DFT results

## Au1 Bi1 Cu3 In1 in P-6m2
PET-MAD-S 1.6 (machine-learned potential) results
remark: without LO-TO splitting
highest-frequency Γ mode without LO–TO splitting: 178 cm⁻¹

## Al1 C1 Ta1 Ti1 in R3m
PET-MAD-S 1.6 (machine-learned potential) results
volume per atom: 14 A^3/atom

## HfSiC2 in P63mc
r²SCAN results
theoretical E_gap: 1.2 eV

## Hg1 Se4 Te1 Zn4 in Imm2
r²SCAN results
m_e*: 0.09 m_0

## Ir1 Li2 O6 W1 in R-3
GGA-PBE results
total magnetic moment per atom: 0.1 μB/atom

## MgCdS2 in P3m1, -2% uniaxial strain along [11-20]
GGA-PBEsol results
frequency of the lowest Γ-point optical mode (negative values denote imaginary frequencies): 57.07 cm⁻¹
average electronic part of the relative permittivity: 5.030
long-wavelength refractive index n_∞ averaged over polarisation directions: 2.243

## HfTiSn2O8 in P3m1
GGA-PBE results
theoretical direct band gap: 3.717 eV

## zinc silicon nitride in P-6m2
PET-OMat-S (machine-learned potential) results
remark: doubtful: it includes the strain energy of another functional's geometry
formation enthalpy: 0.4 eV/atom